Calculated properties

| crystal | symmetry | case | functional | remark | result |
|---|---|---|---|---|---|
| LiScGe₂O₆ | P2₁/c | - | r2SCAN with the gap of HSE06, with independent particles | - | film extinction coefficient at 193 nm 0.14; index of refraction of the film at 193 nm 2.27 |
| intermetallic Sc₂Bi | P4/nmm | - | r2SCAN+rVV10 | the magnetic order is undecided | net magnetic moment μ 0.2 μ_B/atom |
| Al₆Ge₅ (aluminum germanide) | R3̄c | - | r2SCANh | - | mean atomic volume 20 Å^3/atom |
| Sr3Mo2O9 | R-3c | - | r²SCAN | - | ΔEf -2.7 eV/atom |
| YIrGe | Pnma | - | r²SCAN | - | ΔEf -1.0 eV/atom |
| KSrVO4 | P212121 | - | HSE06 | - | calculated smallest direct gap 5.52 eV; calculated band gap in the presence of spin-orbit coupling 5.51 eV |
| Y₇ScO₁₂ (yttrium scandium oxide) | C2/c | - | HSE06 | - | calculated smallest direct gap 5.54 eV; calculated band gap in the presence of spin-orbit coupling 5.54 eV |
| intermetallic HoTi₆Sn₄ | R3̄m | - | r2SCAN+rVV10 | 4f moments left out | net magnetic moment μ 0.6 μ_B/atom |
| CaCoF₆ (calcium cobalt fluoride) | R3̄ | - | Boltzmann equation in r2SCAN+U+rVV10 | without scattering by spins | minimum over directions of the lattice thermal conductivity κl at 300 K from Boltzmann transport using r2SCAN with a Hubbard U correction 1.61 W/m-K; κ_lat anisotropy ratio (max/min) at 300 K from BTE calculations using r2SCAN with a Hubbard U correction 1.40; directionally averaged κL at 300 K (BTE, r2SCAN+U) 1.82 W/m-K; average κ_lat (r2SCAN+U+vdW, 300 K, grain size 20 nm) 1.32 W/m-K |
| CaCuSi₂ (calcium copper silicide) | Cmcm | (100) face | r²SCAN | - | surface formation energy 1.0 J m⁻² |
| InGaTe | P3m1 | (10-10) surface | r²SCAN | - | surface formation energy 0.3 J m⁻² |
| intermetallic LaThCo₄ | R3m | - | r²SCAN | - | bulk modulus 93 GPa |